Calculated properties

Compound; Case; Method; Remark; Arrhenius activation energy of the reaction from the adsorbed state (250 °C) [eV]; Log10 of the rate constant of the reaction from the adsorbed state in s⁻¹ (250 °C); Log10 of the reverse rate constant in s⁻¹ (250 °C); Log10 of the reaction probability per collision (250 °C)
methylated amorphous SiO2 (a model of SiOCH), with 2.8 Si-CH3 and 1.4 OH per nm²; reaction OH* + Hhfac → hfac* + H2O (Hhfac = hexafluoroacetylacetone (enol)), 1.45 nm² cell, gas at 10 Pa; transition-state theory on rev-vdW-DF2//r2SCAN+rVV10; "this method missed its lab check on sticking probabilities; one patch of a glass that a learned potential made; the slab may have a lower form"; 1.19; 1.1; 7.4; -11.1